First-principles data

- hexagonal intermetallic LiMg [P-6m2], in the LiCd lattice: PBE density of states within about 0.2 eV of the Fermi energy 0.484 states/eV per atom, ⟨vF⟩ 8.205 10⁵ m/s